Calculated properties

| compound | symmetry | system | functional | substitution energy [eV] |
|---|---|---|---|---|
| TaNbCAs | P-6m2 | Bi substituting for As (next to 6 Nb), 1 in 8 | SevenNet-0 (machine-learned potential) | 1.9 |